Calculated properties

* BiNi [#51]: r2SCAN+rVV10 average volume per atom 19.5 A^3/atom